r2SCAN+U gives NiMg5O6 in Amm2 an incompressibility of 141 GPa.
HSE06+D3 gives AuAs11S12Br12 in P1 a computed band gap of 1.13 eV.
G0W0 with spin-orbit coupling predicts that TaReO6 in P4/n has a computed band gap of 2.20 eV.
r2SCAN+rVV10 predicts that ZnLi2GeSe2S2 in C2 has a net magnetization of 0.00 μB/atom.